Calculations on interstitial Cl in polar orthorhombic ZrO2 with DFT (r2SCAN) (remark: the guest may have taken a host atom's site; this charge state isn't settled) yield a dNN(Cl–Zr) at q = +2 of 2.40 Å.